With r2SCAN+rVV10//rev-vdW-DF2, we obtain for Me-amd* + SiCl* formation from SiClN(C(CH3)(NCH3))(CH3)* on (110)-oriented, Co/Si-terminated CoSi2 (Me-amd: N,N'-dimethylacetamidinate) (remark: not checked against measurements) a reaction energy (each species adsorbed separately) of -0.72 eV. With HSE06-D3(BJ)//r2SCAN+rVV10 with a CCSD(T) cluster correction, we obtain for the reaction Cl* + H* → HCl(g) (recombinative desorption) at the two atoms of the upper terrace's last dimer (Si-Cl and Ge-H) on Si(001)-(2×1):H surface with SB steps of the rebonded type, bare only at the reaction site (4.73 nm² surface cell) (remark: not checked against measurements) a reaction energy (to the separated products) of 2.58 eV, a reaction energy (to the adsorbed products, before desorption) of 2.40 eV and a desorption energy of the gaseous product of 0.18 eV. Calculations on the reaction Sc(CH3NC(CH3)NCH2)Cp2* → ScCp2* + CH3NC(CH3)NCH2* on Sc/Si-terminated ScSi(010) (axes c < a < b) with RPBE//rev-vdW-DF2 (remark: this method puts whole depositions too far uphill; an adsorbate's ring lies on the surface, and has nearly left its metal) yield a reaction energy (each species adsorbed separately) of -0.08 eV. Calculations on the reaction Cu(Cp)* → Cu* + (Cp)* on Al/Cu-terminated θ-CuAl2(101) with rev-vdW-DF2 (remark: this method puts whole depositions too far uphill) yield a reaction energy (each species adsorbed separately) of 0.09 eV. With RPBE//r2SCAN+rVV10, we obtain for the reaction O-H* + Hf(NEtMe)4 → O-Hf(NEtMe)3* + HNEtMe (first ligand exchange) on hydroxylated m-HfO2(-111) surface with 2.3 nm⁻² terminal OH, 2.3 nm⁻² bridging OH and 2.3 nm⁻² H2O (1.31 nm² supercell) (remark: not checked against measurements; other bonds change too) a reaction energy (from the separated reactants to the separated products) of 0.59 eV and a desorption energy of the gaseous product of -0.46 eV. Calculations on the reaction RuCl4* + AlH3* → AlH3Cl* + RuCl3* on Al/Ru-terminated RuAl(110) with RPBE//rev-vdW-DF2 (remark: this method puts whole depositions too far uphill) yield a reaction energy (each species adsorbed separately) of 0.52 eV. With PBE0-D3(BJ) on r2SCAN+rVV10 geometries, we obtain for the reaction Sr-O + HF → Sr-F + H-O of one molecule with one Sr-O bond in amorphous phase of SrTiO3 (single typical site, bond length 2.59 Å, first shell of target Sr: 7 O, of leaving O: 1 Ti and 3 Sr, angles to the bond at O: 106°, 110°, 118°) (remark: the same calculation in r2SCAN+rVV10 missed its lab check on reaction energies; a learned potential made the glass; other bonds change too; the search is unsure in glasses with a metal; the molecule falls apart with no barrier; the attacked bond doesn't fully break) a reaction energy (from the free gas and the empty glass, negative if favourable) of -0.71 eV. With RPBE//rev-vdW-DF2, we obtain for the reaction CH3OH* → CH2OH* + H* on Ir(211) precovered with 1.6 hfac per nm² (1.82 nm² cell, hfac: hexafluoroacetylacetonate) (remark: not checked against measurements) a reaction energy (each species adsorbed separately) of -0.40 eV. With rev-vdW-DF2//r2SCAN+rVV10, we obtain for the etch step Cl2(g) → Cl (on 1 O) + Cl (on 1 Zn) (Cl2 breaking its Cl-Cl bond) on unpassivated surface of amorphous InGaZnO4 (1.16 nm² surface cell) (remark: not checked against measurements; one patch of a glass that a learned potential made; the molecule's bond ends only stretched, and its full parting wasn't followed) a reaction energy (from the separated reactants to the product) of -1.09 eV. With optB88-vdW//rev-vdW-DF2, we obtain for the reaction Hf(CH3)2Cp2* → Hf(CH3)2(Cp)* + (Cp)* on Hf/N-terminated HfN(100) (remark: this method puts whole depositions too far uphill; an adsorbed state has a lower form, perhaps behind a barrier) a reaction energy (each species adsorbed separately) of -1.78 eV. Calculations on the reaction cyclo[CH(SiCl)CHCHCHCH]* → (Cp)* + SiCl* on Mo/Si-terminated tetragonal MoSi2(110) with RPBE//rev-vdW-DF2 (remark: not checked against measurements) yield a reaction energy (each species adsorbed separately) of 0.14 eV. With PBE0-D3(BJ) on r2SCAN+rVV10 geometries, we obtain for the reaction Mg-O + NH3 → Mg-NH2 + H-O of one molecule with one Mg-O bond in amorphous MgSiO3 (at one 1.88 Å bond picked for a low product, with the attacked Mg bonded to 4 O, and the leaving O to 1 Si and 2 Mg at angles of 118° and 119° to the bond) (remark: the same calculation in r2SCAN+rVV10 missed its lab check on reaction energies; a learned potential made the glass; other bonds change too; the search is unsure in glasses with a metal; the attacked bond doesn't fully break) a reaction energy (from the free gas and the empty glass, negative if favourable) of -0.55 eV. With optB88-vdW//rev-vdW-DF2, we obtain for the reaction Ni(CH2CHCH2)(Cp)* → Ni(cyclo[CCHCHCHCH])(CH2CHCH2)* + H* on Al-terminated Ni2Al3(10-11) (remark: this method puts whole depositions too far uphill; an adsorbate's ring lies on the surface, and has nearly left its metal) a reaction energy (each species adsorbed separately) of -2.61 eV. With r2SCAN+rVV10, we obtain for the reaction Si-H + CH3OH → Si-OCH3 + H2 of one molecule with one Si-H bond in amorphous H12Si108 (a-Si:H, 10 at.% H) (reacting bond 1.5 Å long, chosen for a low transition-state energy, attacked atom Si bonded to H (1.50 Å) and three Si (2.35, 2.45, 2.49 Å), leaving atom H bonded to 1 Si) (remark: this method missed its lab check on reaction energies; a learned potential made the glass; some cells of the glass have a lower form; counted from a lower form of the glass) a reaction energy (from the free gas and the empty glass, with the by-product removed to the gas, negative if favourable) of -0.79 eV. Calculations on the reaction Si-H* + Mn(EtCp)2 → Si-Mn(EtCp)* + EtCpH (ligand exchange on a hydrogen-ended surface) on Si(100)-(2×1), with one H on each dimer atom (1.18 nm² cell) with HSE06-D3(BJ)//r2SCAN+rVV10 (remark: not checked against measurements; the gas's spin state is unsure; the path was followed in a higher electronic state) yield a reaction energy (from the separated reactants to the adsorbed products, before desorption) of -0.53 eV. With r2SCAN+rVV10//rev-vdW-DF2, we obtain for AlCl2* + CuCl* -> AlCl3* + Cu* on Al/Cu-terminated η2 CuAl (001) (lattice parameters b < c < a) (remark: this method puts whole depositions too far uphill) a reaction energy (each species adsorbed separately) of 0.16 eV. With RPBE//r2SCAN+rVV10, we obtain for the etch step *Ta + *Br → TaBr(g) (the Ta is an adatom, and takes Br from the terrace) on Ta(110) with 0.8 Br per nm² on its terrace (1.23 nm² cell) (remark: not checked against measurements; the open-shell product is less sure) a reaction energy (to the separated products) of 6.07 eV. Calculations on the reaction Ge-Se + H2S → Ge-SH + H-Se of one molecule with one Ge-Se bond in amorphous phase of GeSe2 (for one representative 2.36 Å Ge–Se bond, attacked Ge coordinated by 4 Se, leaving Se by 2 Ge, Ge–Se–Ge angle 102°) with PBE0-D3(BJ) on r2SCAN+rVV10 geometries (remark: the same calculation in r2SCAN+rVV10 missed its lab check on reaction energies; a learned potential made the glass) yield a reaction energy (from the free gas and the empty glass, negative if favourable) of 0.38 eV. Calculations on the reaction Al(CH3)2ClI* → Al(CH3)2Cl* + I* on Al-terminated D023-ZrAl3(110) with r2SCAN+rVV10//rev-vdW-DF2 (remark: this method puts whole depositions too far uphill) yield a reaction energy (each species adsorbed separately) of -0.68 eV. Calculations on the etch step *SH + *SH → *S + H2S(g) (H2S forming from SH and a neighbouring SH; once the site has reacted with 2 HBr) on sphalerite-type ZnS(110), clean surface (1.22 nm² surface cell) with RPBE//r2SCAN+rVV10 (remark: not checked against measurements; the initial surface may have a lower form) yield a reaction energy (to the separated products) of 0.46 eV and a reaction energy (to the adsorbed products, before desorption) of 0.04 eV.